Simulation summary

DFT-r2SCAN gives a neutral Mo vacancy in Gd2Mo3O12 in C2/c (site 4e at 0 0.88 0.25, Mo-rich) an E_form of 11.47 eV. DFT-r2SCAN gives a neutral Va_Ag center in chalcopyrite AgAlSe2 (Ag-rich) an E_form of 0.93 eV. r²SCAN+U gives a neutral Va_Fe center in Sr6YFe(BO3)6 in R-3 (Fe-rich) an E_form of 7.84 eV. DFT-r2SCAN gives a neutral Va_Sm center in Sm2ErYP4 in P2/m (1f position, fractional coordinates 0, 0.5, 0.5, Sm-rich chemical potential) an E_form of 7.52 eV. DFT-r2SCAN predicts that a neutral Cd vacancy in CdZn3O4 in P3m1 (Cd-rich) has an E_form of 4.61 eV. r²SCAN+rVV10 predicts that a neutral Va_Zn center in defect chalcopyrite ZnAl2Te4 (Zn-rich) has an E_form of 2.62 eV. DFT-r2SCAN gives a neutral P vacancy in TiCoP in Pnma (P-rich) an E_form of 5.02 eV. r²SCAN+U predicts that a neutral Va_O center in orthorhombic Ca3Mn2O7 in Cmc21 (8b lattice site, (x, y, z) = (0.11, 0.04, 0.18), O-rich chemical potential limit) has an E_form of 2.45 eV. DFT-r2SCAN gives a neutral Va_Cu center in wurtzite-stannite Cu2MgSiS4 (Cu-rich) an E_form of 0.64 eV. DFT-r2SCAN gives a neutral Va_Fe center in YFe2Ge2 in I4/mmm (Fe-rich) an E_form of 0.99 eV. DFT-r2SCAN gives a neutral Va_Sn center in Ti6Sn5 in P63/mmc (lattice site 2a (0 0 0), μ_Sn at the Sn-rich limit) an E_form of 0.42 eV. DFT-r2SCAN predicts that a neutral Va_F center in Cs2HgF4 in I4/mmm (4e (0, 0, 0.15), F-rich environment) has an E_form of 4.07 eV.